- bare Cu(100) surface, ordered monolayer of the phosphonic acid C8H19O3P (R-PO(OH)2 → RPO3H* + ½ H2, R = octyl), 5.26 molecules per nm², 2 per cell: r2SCAN+rVV10 on rev-vdW-DF2 geometries (remark: not checked against measurements) surface work function prior to functionalisation 4.66 eV